Simulation summary

Task: estimate the ωB97M-V//ωB97X-D3(BJ) result for gaseous NO3 (name: the neutral radical of the nitrato ligand) (remark: spin-contaminated).
Answer: oxygen 2p content of the orbital vacated by vertical electron removal 99 % and r.m.s. radius of the orbital that loses an electron on vertical ionisation 1.1 Å

Task: estimate the ωB97M-V//ωB97X-D3(BJ) result for gaseous SnOF2 (name: difluorooxotin).
Answer: oxygen 2p content of the orbital vacated by vertical electron removal 92 %, tin 5p content of the orbital vacated by vertical electron removal 4 % and r.m.s. radius of the orbital that loses an electron on vertical ionisation 1.0 Å

Task: estimate the ωB97M-V//ωB97X-D3(BJ) result for gaseous SnH3(OiPr) (name: trihydrido(isopropoxo)tin).
Answer: oxygen 2p content of the orbital vacated by vertical electron removal 69 %, hydrogen 1s content of the orbital vacated by vertical electron removal 15 %, carbon 2p content of the orbital vacated by vertical electron removal 12 % and r.m.s. radius of the orbital that loses an electron on vertical ionisation 1.6 Å

Q: What does ωB97M-V//ωB97X-D3(BJ) give for gaseous ZnCl(OH) (name: chloro(hydroxo)zinc)?
A: The oxygen 2p content of the orbital vacated by vertical electron removal is 76 %, the chlorine 3p content of the orbital vacated by vertical electron removal is 19 % and the r.m.s. radius of the orbital that loses an electron on vertical ionisation is 1.8 Å.

Q: What does ωB97M-V//ωB97X-D3(BJ) give for gaseous GaMe(OH)2 (name: dihydroxo(methyl)gallium)?
A: The oxygen 2p content of the orbital vacated by vertical electron removal is 45 %, the carbon 2p content of the orbital vacated by vertical electron removal is 41 % and the r.m.s. radius of the orbital that loses an electron on vertical ionisation is 1.9 Å.

Task: estimate the ωB97M-V//ωB97X-D3(BJ) result for gaseous Ge(O)Me (name: methyloxogermanium) (remark: spin-contaminated).
Answer: oxygen 2p content of the orbital vacated by vertical electron removal 49 %, germanium 4p content of the orbital vacated by vertical electron removal 15 %, germanium 4s content of the orbital vacated by vertical electron removal 15 %, carbon 2p content of the orbital vacated by vertical electron removal 13 %, fraction of the vertically ionized orbital outside the occupied free-atom shells 4 % and r.m.s. radius of the orbital that loses an electron on vertical ionisation 1.8 Å

Q: What does ωB97M-V//ωB97X-D3(BJ) give for gaseous SbO2F (name: fluorodioxoantimony)?
A: The oxygen 2p content of the orbital vacated by vertical electron removal is 93 % and the r.m.s. radius of the orbital that loses an electron on vertical ionisation is 1.2 Å.

Q: What does ωB97M-V//ωB97X-D3(BJ) give for gaseous SiCl3(OtBu) (name: (tert-butoxy)trichlorosilane)?
A: The oxygen 2p content of the orbital vacated by vertical electron removal is 45 %, the carbon 2p content of the orbital vacated by vertical electron removal is 29 %, the chlorine 3p content of the orbital vacated by vertical electron removal is 17 %, the hydrogen 1s content of the orbital vacated by vertical electron removal is 5 % and the r.m.s. radius of the orbital that loses an electron on vertical ionisation is 2.0 Å.

Q: What does ωB97M-V//ωB97X-D3(BJ) give for gaseous SiMe3(OEt) (name: ethoxytrimethylsilane)?
A: The oxygen 2p content of the orbital vacated by vertical electron removal is 48 %, the carbon 2p content of the orbital vacated by vertical electron removal is 33 %, the hydrogen 1s content of the orbital vacated by vertical electron removal is 12 % and the r.m.s. radius of the orbital that loses an electron on vertical ionisation is 1.9 Å.

Q: What does ωB97M-V//ωB97X-D3(BJ) give for gaseous TeOCl2 (name: dichlorooxotellurium)?
A: The oxygen 2p content of the orbital vacated by vertical electron removal is 71 %, the chlorine 3p content of the orbital vacated by vertical electron removal is 16 %, the tellurium 5s content of the orbital vacated by vertical electron removal is 6 %, the tellurium 5p content of the orbital vacated by vertical electron removal is 5 % and the r.m.s. radius of the orbital that loses an electron on vertical ionisation is 1.7 Å.

Q: What does ωB97M-V//ωB97X-D3(BJ) give for gaseous TiCl3(OtBu) (name: (tert-butoxo)trichlorotitanium)?
A: The oxygen 2p content of the orbital vacated by vertical electron removal is 38 %, the chlorine 3p content of the orbital vacated by vertical electron removal is 33 %, the carbon 2p content of the orbital vacated by vertical electron removal is 22 % and the r.m.s. radius of the orbital that loses an electron on vertical ionisation is 2.3 Å.

Q: What does ωB97M-V//ωB97X-D3(BJ) give for gaseous TaOF3 (name: trifluorooxotantalum)?
A: The oxygen 2p content of the orbital vacated by vertical electron removal is 75 %, the tantalum 5d content of the orbital vacated by vertical electron removal is 13 %, the fluorine 2p content of the orbital vacated by vertical electron removal is 10 % and the r.m.s. radius of the orbital that loses an electron on vertical ionisation is 1.2 Å.